formula, space group, functional, remark, result
Li1 O3 Rb1 Si1, Cc, r²SCAN, -, total magnetic moment per atom 0.0 μ_B/atom
F6 Hf1 K2, P-3, r2SCAN+rVV10, -, total (electronic + ionic) dielectric constant 7
RbTaWO6, Imma, r2SCAN+rVV10, without LO-TO splitting, maximum zone-center phonon frequency (no LO-TO splitting) 973 1/cm
Po1 Sn1, P-3m1, r2SCAN+rVV10, -, formation enthalpy -0.1 eV atom⁻¹
As1 Na2 Sb1 Te4, P1, r²SCAN, -, total magnetic moment per atom 0.0 μ_B/atom
La1 N1, Cmcm, r²SCAN, -, total (electronic + ionic) dielectric constant 69
MgZnPI, Pna21, r²SCAN, -, formation enthalpy -0.7 eV atom⁻¹
Al2 Ca1 O4, C2, r²SCAN, -, total magnetic moment per atom 0.0 μ_B/atom